Simulation summary

According to r2SCAN+rVV10, Cl₄LiPd (space group P-1) has a B/G ratio of 1.81, a longitudinal sound velocity v_L of 3.40 km/s, a transverse sound velocity of 1.92 km/s, a Debye-averaged speed of sound of 2.13 km/s, a Debye temperature T_D of 231 K and a κ_min of 0.53 W/(m K).
According to r2SCAN, In₂RhSc₃ (space group Cmmm) has a computed energy band gap of 0.00 eV.
At the r2SCAN+rVV10 shifted to the HSE06 gap level, C₁₈H₁₅CrNO₃ (space group P-1) shows an absorption threshold for vertical transitions at α = 1 μm⁻¹ of 4.00 eV, a computed absorption edge offset above E_g of 0.02 eV, an absorption threshold for vertical transitions at α = 10 μm⁻¹ of 4.13 eV, an α_direct at λ = 589 nm of 0.00 per μm and a η_max of an ideal 0.5 μm thick solar cell (direct transitions only) of 0.0 %.
At the r2SCAN level, CaIn₄Ir (space group Cmcm) shows a Fermi-level DOS including spin-orbit effects of 0.42 per eV per atom.
According to r2SCAN, RhScSn₄ (space group I4/mcm) has a volume per atom of 22.7 Å3/atom.
According to HSE06, Ag₂Cs₃I₇ (space group I4/mmm) has a computed energy band gap of 0.00 eV.
According to r2SCAN, Cl₂H₁₂Sr₇ (space group P-6) has an average Sr Bader charge of 1.51 e, an average H Bader charge of -0.74 e and an average Cl Bader charge of -0.85 e.
At the r2SCAN level, K2SiO2(NH2)2 (space group P21/c) shows an electron effective mass along a direction 6° from [10−1] of 0.50 mₑ and a conduction-band effective mass normal to that direction of 0.48 mₑ.
At the r2SCAN level, BiAm3Sn4O14 (space group R-3m) shows a net spin moment of 0.82 μB/atom.
At the r2SCAN level, Th6Mn23-type Co₂₃Hf₆ shows a size of the spin moment per hafnium atom with spin-orbit interaction included of 0.27 μ_B and a total spin moment M_spin with spin–orbit coupling (SOC) of 33.03 μB per formula unit.
According to r2SCAN, TiMnGa5 (space group P4/mmm) has a Ti 3d partial density of states at the Fermi level per eV per Ti atom of 0.92, a Mn 3d partial density of states at the Fermi level per eV per Mn atom of 0.69, a Ga 4s partial density of states at the Fermi level per eV per Ga atom of 0.036 and a Ga 4p partial density of states at the Fermi level per eV per Ga atom of 0.17.
According to r2SCAN, Al₂Au₅Bi (space group Immm) has an Au 5d orbital occupancy per atom of 9.7, an occupied Au 5d band center relative to the Fermi level of -5.01 eV, an Al 3p orbital occupancy per atom of 2.3, an occupied Al 3p band center relative to the Fermi level of -4.20 eV, a Bi 6s orbital occupancy per atom of 1.9 and an occupied Bi 6s band center relative to the Fermi level of -11.04 eV.
According to r2SCAN, MnNi₉Sb₂ (space group P4/mmm) has a size of the spin moment per manganese atom with spin-orbit interaction included of 3.67 μ_B and a total spin moment M_spin with spin–orbit coupling (SOC) of 6.28 μB per formula unit.
At the r2SCAN+U level, ordered In₀.₅Al₀.₅CrO₃ (space group R3) shows an average In Bader charge of 1.96 e, an average Al Bader charge of 2.58 e, an average Cr Bader charge of 1.87 e and an average O Bader charge of -1.38 e.
At the r2SCAN+rVV10 level, Cs₂F₂I₄Nb (space group I4/mmm) shows a zz component of the F electric-field-gradient tensor in its principal axis system of 0.46 ×10²¹ V/m² and a F-site field-gradient asymmetry parameter of 0.00.
At the r2SCAN level, IrNiRhTa (space group Pmmm) shows an average Ta Bader charge of 1.62 e, an average Ni Bader charge of -0.06 e, an average Rh Bader charge of -0.58 e and an average Ir Bader charge of -0.98 e.